With vdW-DF3-opt1, we obtain for Ge2SbS3 [P21/m] a D(E) averaged from about 0.4 eV below to about 0.4 eV above E_F of 0.202 states/eV per atom.
With LDA, we obtain for a neutral Zn vacancy defect (9-fold site) in BaMg6Zn4 [P-6m2, hexagonal] (33-atom simulation cell) a D(E) averaged from about 0.4 eV below to about 0.4 eV above E_F of 0.434 states/eV per atom.
Calculations on FeNi4Al3 [Cmmm] with HSE (remark: not the ground state) yield a D(E) averaged from about 0.4 eV below to about 0.4 eV above E_F of 0.279 states/eV per atom, a spin polarisation in the vicinity of the Fermi level of -9.67 % and a maximum local spin moment of 3.344 Bohr magnetons.
Calculations on a Li atom occupying an Ag lattice site in Sc4AgCu2Ga [R-3m, rhombohedral] (1/4 substitution) with GGA-PBEsol yield a D(E) averaged from about 0.4 eV below to about 0.4 eV above E_F of 0.874 states/eV per atom.
With GGA-PBEsol, we obtain for Nb substituting for Zr in Zr2Rh2Au [P4/mbm] (1 in 12) a D(E) averaged from about 0.4 eV below to about 0.4 eV above E_F of 0.692 states/eV per atom.
Calculations on V6Cr7 [R-3m, rhombohedral] with r²SCAN yield a D(E) averaged from about 0.4 eV below to about 0.4 eV above E_F of 0.976 states/eV per atom.
With r²SCAN+SOC, we obtain for a neutral In vacancy (8-fold site) in Y3ScIn4 [P4/mmm] (32-atom cell) a D(E) averaged from about 0.4 eV below to about 0.4 eV above E_F of 0.623 states/eV per atom.
Calculations on a Ge atom occupying a Sb lattice site in Sc3Hf2Sb3 [P63/mcm, hexagonal] (1/12 substitution) with r²SCAN yield a D(E) averaged from about 0.4 eV below to about 0.4 eV above E_F of 0.615 states/eV per atom.
Calculations on Ba2CaAu3Sn4 [P-4m2, tetragonal] with GGA-PBEsol yield a D(E) averaged from about 0.4 eV below to about 0.4 eV above E_F of 0.503 states/eV per atom.
With LDA, we obtain for a F atom occupying an O lattice site in Sc3ZnO [P63/m, hexagonal] (1/6 substitution) a D(E) averaged from about 0.4 eV below to about 0.4 eV above E_F of 0.940 states/eV per atom.
Calculations on a neutral Ag vacancy defect (4-fold site) in BaAg2Al2 [P4/nmm, tetragonal] (30-atom simulation cell) with GGA-PBEsol yield a D(E) averaged from about 0.4 eV below to about 0.4 eV above E_F of 0.573 states/eV per atom.
With GGA-PBEsol, we obtain for a neutral Pd vacancy defect (site 2 of 5) in Hf3Pd12Ag [P4/mmm, tetragonal] (32-atom simulation cell) a D(E) averaged from about 0.4 eV below to about 0.4 eV above E_F of 0.428 states/eV per atom.
Calculations on a Sr atom occupying a W lattice site in WAl12 [Im-3, cubic] (1/4 substitution) with GGA-PBEsol yield a D(E) averaged from about 0.4 eV below to about 0.4 eV above E_F of 0.377 states/eV per atom.
With OFR2, we obtain for Ti6ZnSn [Pm-3, cubic] a D(E) averaged from about 0.4 eV below to about 0.4 eV above E_F of 1.340 states/eV per atom.
With BEEF-vdW, we obtain for VMo4Ge3 [C2/c, monoclinic] a D(E) averaged from about 0.4 eV below to about 0.4 eV above E_F of 0.643 states/eV per atom.
With r²SCAN+D3(BJ)-ATM, we obtain for a Ru atom occupying a Cu lattice site (next to 4 Al and 4 Cu) in beta1-Cu3Al (1/24 substitution) a D(E) averaged from about 0.4 eV below to about 0.4 eV above E_F of 0.237 states/eV per atom.
Calculations on a Sn atom occupying a Sb lattice site in Sr3Pd4Bi2Sb2 [P-3m1, trigonal] (25% Sn doping) with HSE yield a D(E) averaged from about 0.4 eV below to about 0.4 eV above E_F of 0.331 states/eV per atom.
Calculations on a neutral native Te interstitial in Sc3Sb2Te [P63/mmc, hexagonal] (48-atom simulation cell) with HISS yield a D(E) averaged from about 0.4 eV below to about 0.4 eV above E_F of 0.297 states/eV per atom.
Calculations on a neutral N vacancy (next to 4 Hf and 2 Sc) in Sc3Hf5N8 [R-3m] (32-atom cell) with HISS yield a D(E) averaged from about 0.4 eV below to about 0.4 eV above E_F of 0.186 states/eV per atom.
Calculations on a Sn atom occupying a Si lattice site in ScHf2Si2 [P4/mbm, tetragonal] (1/12 substitution) with rVV10 yield a D(E) averaged from about 0.4 eV below to about 0.4 eV above E_F of 0.802 states/eV per atom.
Calculations on a neutral O vacancy defect (next to 2 Fe) in Ba3Fe2PbO9 [P-3m1, trigonal] (30-atom simulation cell) with r²SCAN+rVV10 yield a D(E) averaged from about 0.4 eV below to about 0.4 eV above E_F of 0.083 states/eV per atom, a spin polarisation in the vicinity of the Fermi level of 60.17 %, a net spin magnetisation per cell of 18 Bohr magnetons and a maximum local spin moment of 3.600 Bohr magnetons.
Calculations on a Ge atom occupying a Nb lattice site in NbAu2 [P6/mmm, hexagonal] (1/9 substitution) with HSE yield a D(E) averaged from about 0.4 eV below to about 0.4 eV above E_F of 0.375 states/eV per atom.
With r²SCAN+D3(BJ)-ATM+SOC, we obtain for Mg8Pd19AuP8 [I4/mmm, tetragonal] a D(E) averaged from about 0.4 eV below to about 0.4 eV above E_F of 0.217 states/eV per atom.
With r²SCAN, we obtain for a neutral Pd-on-Fe antisite in Fe4PtPd3 [Cmmm] (32-atom cell) a D(E) averaged from about 0.4 eV below to about 0.4 eV above E_F of 0.631 states/eV per atom, a spin polarisation in the vicinity of the Fermi level of -59.70 %, a net spin magnetisation per cell of 53.72 Bohr magnetons and a maximum local spin moment of 3.352 Bohr magnetons.